Computed values

crystal, symmetry, theory, phonon-limited electrical resistivity at room temperature in the lowest-resistivity direction [μΩ·cm], ρ_max/ρ_min over crystal directions, phonon-limited electrical resistivity at 77 K from the Ziman formula [μΩ·cm], phonon-limited (1/ρ)(dρ/dT) at room temperature [% per K], Drude scattering time τ at room temperature [fs], ħω_p (PBEsol) [eV]
CaZr₂N₃, "P3̄m1, No. 164", DFT-PBEsol, 30.89, 2.19, 3.10, 0.44, 6.8, 4.36